Q: What does transition-state theory on optB88-vdW//r²SCAN+rVV10 give for the reaction N-H* + Hf(OiPr)4 → N-Hf(OiPr)3* + iPrOH (Hf(OiPr)4 = tetraisopropoxohafnium) on AlN(0001), with NH2 on three in four of the top Al atoms and NH3 on the rest (1.00 nm² cell, gas at 10 Pa) (remark: r2SCAN+rVV10 missed its lab check on sticking probabilities; a lower path may exist; crowded by its periodic images; the polar slab has an unscreened field)?
A: The base-10 logarithm of the per-site net rate in s⁻¹ at 150 °C, assuming no competing reactions is 0.3, the base-10 logarithm of the per-site net rate in s⁻¹ at 250 °C, assuming no competing reactions is 0.3, the base-10 logarithm of the per-site net rate in s⁻¹ at 350 °C, assuming no competing reactions is -0.6 and the base-10 logarithm of the per-site net rate in s⁻¹ at 450 °C, assuming no competing reactions is -1.3.

Task: estimate the transition-state theory on optB88-vdW//r²SCAN+rVV10 result for the reaction Si-H* + aniline → Si-NHPh* + H2 on 4H-SiC(0001), with one H on each top Si atom (0.98 nm² cell, gas at 10 Pa) (remark: r2SCAN+rVV10 missed its lab check on sticking probabilities; on the hexagonally stacked one of this polytype's two terraces).
Answer: Arrhenius parameter E<sub>a</sub> for the rate constant from the adsorbed state at 250 °C 2.04 eV, log10(k/s⁻¹) from the adsorbed state at 250 °C -8.4, log10(k<sub>rev</sub>/s⁻¹) at 250 °C -10.7 and log10 γ (γ = reaction probability per collision) at 250 °C -20.3